PW6B95-D3(BJ)//ωB97X-D3(BJ) gives the gas-phase ligand-exchange reaction RhF6 + SiH3N(CH3)2 → Rh(N(CH3)2)F5 + SiH3F (remark: not checked against measurements; spin-contaminated) an enthalpy of reaction at 298 K of -363.1 kJ/mol.
rev-vdW-DF2 gives the band of the antisymmetric Si-H stretch of SiH3 bonded to Si (one mode per cell) at the reacting site after the step Si2H6(g) → Si2H5* + H* (at two bonded surface atoms (bare Ge and bare Ge)) on otherwise H-saturated Ge(110) surface (A_cell = 1.4 nm²) (remark: not checked against measurements; the product may have lower forms) an absolute IR intensity A per cell (E-field perpendicular to the surface) of 1.3 km/mol.
HSE06 on r2SCAN geometries gives a Zn atom (bonded to 4 O at 1.93 to 1.99 Å) in amorphous In-Ga-Zn-O (In:Ga:Zn = 5:1:6) (quenched sample no. 7, free of defects) (remark: such values missed their lab check; a learned potential made the glass) a C_Q(⁶⁷Zn) of -20.6 MHz.
HSE06 at r2SCAN's lattice gives Ge on La's site next to N on O's site in hexagonal La2O3 [P-3m1] (charge 0, at a 4-fold site of O, C1 but nearly Cs symmetry, local vibrational mode: the 2nd highest of 2 found about its light atoms, mostly of atoms other than the defect's N) (remark: its lab check passed, but had no case like this; may lie within the host's longitudinal optical band) a vibrational frequency in the harmonic approximation of 577 cm^-1.
r2SCAN+rVV10//rev-vdW-DF2 predicts that the reaction Si3H8* → SiH3SiHSiH3* + H* on Ni/Si-terminated NiSi(111) precovered with 1.9 dmap per nm² (1.54 nm² cell, dmap: 1-dimethylamino-2-propoxide) (remark: the same calculation in rev-vdW-DF2 missed its lab check on clean surfaces' barriers; an adsorbed state may be short-lived; it may split as it lands; the layer has a lower arrangement that the search missed) has a reaction barrier measured from the adsorbed reactant of 0.11 eV.
DFT (PBEsol) predicts that a rhenium–nitrogen defect pair (Re_{Mo}–N_{S}) in 2H-molybdenum(IV) sulfide (2H polytype, at the measured lattice, charge 0, Cs symmetry, local vibrational mode: the 3rd highest of 4) has a vibrational frequency in the harmonic approximation of 541 cm^-1.
r2SCAN molecular dynamics predicts that the recoil ejection of O from the surface of initially adsorbate-free Ru(10-10) slab with O added at an areal density of 13.1 nm⁻² (outward normal impulse on an outermost oxygen atom bound to the surface via 2 ruthenium neighbors, recoil energy 5.101 eV, one trajectory in a 0.92 nm² simulation cell at 0 K) has a restoring force on O at 7.35 fs of 5.24 eV/Å, a restoring force on O at 17.44 fs of 2.55 eV/Å, a restoring force on O at 32.83 fs of 0.86 eV/Å and a restoring force on O at 53.83 fs of 0.25 eV/Å.
HSE06 hybrid DFT gives migration of the P_{Si}–V_{Si} pair in 3C-carborundum [F-43m] (path: the lowest for long-range travel, charge 0) (remark: a rival form or path lies close; not checked against measurements) a minimum eigenvalue of ΔPij = Pij(saddle) − ⟨Pij(ground state)⟩, averaged over orientations, P being the elastic dipole tensor (positive for expansion) of 1.2 eV, an intermediate principal value of the saddle-point elastic dipole tensor relative to the orientation-averaged ground state (positive = expansive) of 13.4 eV and a maximum eigenvalue of the elastic dipole difference P_saddle − ⟨Pgs⟩, with ⟨ ⟩ the average over orientations (positive = expansive) of 24.6 eV.
binary-encounter-Bethe (BEB) theory on G0W0 levels//ωB97X-D3(BJ) predicts that gaseous ClF3 (name: chlorine trifluoride) (remark: not checked against measurements) has a σ_ion (total, electron impact, 15 eV) of 0.123 Å², a σ_ion (total, electron impact, 20 eV) of 0.988 Å², a σ_ion (total, electron impact, 30 eV) of 3.00 Å², a σ_ion (total, electron impact, 50 eV) of 5.26 Å², a σ_ion (total, electron impact, 70 eV) of 6.21 Å² and a σ_ion (total, electron impact, 100 eV) of 6.63 Å².
ωB97M-V/SMD//B3LYP-D4 predicts that the intermediate in the aqueous cleavage of the Ge-O bond of Ge(GeH3)(OH)2-OGeH3 (a cluster model of germanium's native oxide) by HCl (3 further explicit waters, etchant at 1 mol/L, its parts already together, associative path; at this point: adduct) has a WBI(Ge–O_leaving) of 0.42, a net atomic charge of the germanium centre from intrinsic atomic orbitals of 1.22 e, an intrinsic atomic orbital (IAO) charge of the departing oxygen of -0.79 e and a Wiberg bond order (WBO) of the new germanium–chlorine bond of 0.48.
harmonic transition-state theory on r2SCAN+rVV10//rev-vdW-DF2 predicts that the reaction Al(N(CH3)2)3* + RuCl2(CO)3* → Al(N(CH3)2)3Cl* + RuCl(CO)3* on Al/Ru-terminated RuAl(110) (remark: the same calculation in rev-vdW-DF2 missed its lab check on barriers; the saddle is only one stage's, and another may be higher; a much lower path may exist; DFT didn't follow the whole path; the slab's lower magnetic state isn't used) has a log10 of the site-normalized forward rate constant in s⁻¹ at unit coverages, 200 °C of -22.3, a log10 of the site-normalized forward rate constant in s⁻¹ at unit coverages, 300 °C of -16.1, a log10 of the site-normalized forward rate constant in s⁻¹ at unit coverages, 400 °C of -11.7 and a log10 kb (s⁻¹ per site, unit coverages) at 300 °C of -19.2.
HSE06 hybrid DFT predicts that a nitrogen–aluminum defect pair (N_{O}–Al_{In}) in bixbyite indium sesquioxide (charge +2, spin 1/2, on the In site with 6 O at a mean 2.19 Å, about C1 symmetry, nucleus: O with 1 N at 1.37 Å and 2 In at 2.28 to 2.36 Å, 1.37 Å from the atom with the most spin) has a PAW-sphere p spin population of the atom of 0.163 electrons.
HISS predicts that the oxygen self-interstitial in cubic yttrium(III) oxide [Ia-3] (spin state with total moment 0 μB for defect charge +2 and 1 μB for defect charge +1) (remark: one vibration describes it poorly; such values missed their lab check) has an accepting-mode phonon energy ħΩ for charge state +2, along the +2/+1 configuration coordinate of 69 meV, a HR factor, q = +1, starting at the q = +2 geometry of 100 and an accepting-mode phonon energy ħΩ for charge state +1, along the +2/+1 configuration coordinate of 49 meV.
rev-vdW-DF2 gives the reaction Si3H8* → SiH3SiHSiH3* + H* on Ru/Si-terminated CsCl-type RuSi(110) precovered with 3.1 PF3 per nm² (0.97 nm² cell) (remark: this method missed its lab check on clean surfaces' barriers; an adsorbate has partly split; it may split as it lands) a reaction barrier measured from the adsorbed reactant of 0.63 eV.
PBEsol on HSE06 geometries gives C on N's site next to P on Si's site in Si2N2O [Cmc21] (charge -1, spin 1/2, about C1 symmetry, nucleus: P with 1 C at 1.71 Å, 1 O at 1.74 Å and 2 N at 1.74 to 1.86 Å, part of the defect and with the most spin) (remark: this charge is never the stable one; the isotropic part lacks core polarization; in a test radical the isotropic part was over 25% off the all-electron value) an isotropic component of the phosphorus-31 hyperfine tensor of 3023 MHz and an axial hyperfine parameter b of phosphorus-31 (with A∥ = a + 2b) of 111 MHz.
r2SCAN+rVV10 predicts that restructured C54 TiSi2(001) with 11.5 N nm⁻² adsorbed on the initially bare surface (A = 1.57 nm² per surface cell) (remark: a rebuilt layer, which a real surface needn't reach; from a provisional projection) has an average ICOHP of intact back bonds to Si and Ti before modification, for surface Ti that bonds to 1 added N of -1.64 eV and a mean ICOHP of the retained back-bonds between surface Ti bound to 1 newly introduced N and its Si and Ti neighbours, following modification of -1.55 eV.
transition-state theory on HSE06-D3(BJ)//r2SCAN+rVV10 with a ωB97M-V cluster correction predicts that the reaction O-Ti(C5H5)(NMe2)2* + H2O → O-Ti(C5H5)(NMe2)(OH)* + HNMe2 (co-reactant's ligand exchange; following O-H* + TiCp(NMe2)3 → O-Ti(C5H5)(NMe2)2* + HNMe2; the grafted Ti is bonded to one O of the surface) on α-cristobalite SiO2(101) surface with 4.9 single silanol groups/nm² (lateral cell size 1.63 nm²) (remark: r2SCAN+rVV10 missed its lab check on barriers; a higher saddle may lie on the way; a lower path may exist) has a log10 of the gas-surface reaction rate per available site (s⁻¹) at a reactant partial pressure of 1 Torr and 100 °C of -1.7, a log10 of the gas-surface reaction rate per available site (s⁻¹) at a reactant partial pressure of 1 Torr and 200 °C of -0.9, a log10 of the gas-surface reaction rate per available site (s⁻¹) at a reactant partial pressure of 1 Torr and 300 °C of -0.4, a log10 of the gas-surface reaction rate per available site (s⁻¹) at a reactant partial pressure of 1 Torr and 400 °C of -0.1, a log10 of the first-order rate constant in s⁻¹ for barrier crossing from the adsorbed state at 100 °C of 0.1 and a log10 of the first-order rate constant in s⁻¹ for barrier crossing from the adsorbed state at 200 °C of 2.8.
r2SCAN+rVV10 predicts that a t-ZrO2 (112) slab in vacuum (P42/nmc, 8 cation layers) (hkl in the 3.6 × 3.6 × 5.2 Å cell setting, 1 HF/37 Å² adsorbed on each face) (remark: not checked against measurements; it may have no barrier to the lower form; only metastable) has a shear surface stress abs(f12) (axis 1 along the 5.08 Å lattice vector) of 0.43 N/m.
HISS gives one Cl atom replacing one O atom in amorphous In-Zn oxide (In:Zn atomic ratio 1:5) (remark: a learned potential made the glass; not checked against measurements; the sites that gave a value needn't be typical) an intersite standard deviation of the energy change on filling the oxygen vacancy (per ½Cl2 consumed, vacant site charge 0, filled site charge +1, εF at the CBM) of 0.46 eV and an intersite standard deviation of the energy change on filling the oxygen vacancy (per ½Cl2 consumed, vacant site charge +2, filled site charge +1, εF at the CBM) of 0.47 eV.
rev-vdW-DF2 predicts that supported Mo_4 cluster on bare β-phase Si3N4(0001) (most stable configuration found, no reaction with the surface) (remark: the same calculation in r2SCAN+rVV10 missed its lab check; an atom lies within the surface; includes a change of depth between the clusters; the intact adatom is only metastable; the surface is metastable, as it has a lower form) has an energy to remove one atom from the cluster as an isolated adatom of -0.08 eV.
HSE06-D3(BJ)//r2SCAN+rVV10 gives the reaction O-H* + O-Zr(NMe2)3* → (O)2Zr(NMe2)2* + HNMe2 (later ligand exchange; following O-H* + Zr(NMe2)4 → O-Zr(NMe2)3* + HNMe2; the grafted Zr is bonded to two O and one OH of the surface) on monoclinic HfO2(001) hydroxylated to 7.6 bridging OH/nm² (lateral cell size 1.06 nm²) (remark: not checked against measurements) an energy of the separated products relative to the initial state of 0.45 eV, a reaction energy excluding product desorption of -0.76 eV and a desorption energy E_des of the gaseous product of 1.21 eV.
HSE06 hybrid DFT predicts that a carbon atom occupying a boron lattice site in h-boron nitride [P63/mmc] (spin state with total moment 0 μB for defect charge +1 and 1 μB for defect charge 0) has a mass-weighted atomic displacement between the relaxed +1 and 0 charge states of 0.60 amu^½ Å and a max. atomic displacement, +1/0 of 0.11 Å.
r2SCAN+rVV10 gives the reaction H(surface) + HF(g) → F(surface) + H2(g) on diamond(111), with one H on each top C atom, after replacing 13.7 H per nm² by F (A = 0.88 nm² per surface cell) (remark: this method missed its lab check on metals) a mean reaction energy between zero coverage and this coverage of 0.95 eV and an avg. reaction energy, initial coverage 9.1 nm⁻², final coverage as stated of 1.28 eV.
r2SCAN+rVV10 predicts that the reaction Si-H + H2 → Si-H + H2 of one molecule with one Si-H bond in silicon-rich amorphous SiN:H network in which H makes up 13% of the atoms (Si52N56H16 cell) (at one 1.5 Å bond picked for a low transition state, with the attacked Si bonded to 1 H, 1 N and 2 Si, and the leaving H to 1 Si) (remark: this method missed its lab check on reaction energies; the glass is a bond-switching model; an exchange, so it measures only a rearrangement of the glass; the search may have missed a lower form) has a ΔG of reaction with the byproduct outgassed at 25 °C, 1 bar per gas of 0.00 eV, a ΔG of reaction with the byproduct outgassed at 400 °C, 1 bar per gas of 0.00 eV and a ΔG of reaction with the byproduct outgassed at 900 °C, 1 bar per gas of 0.00 eV.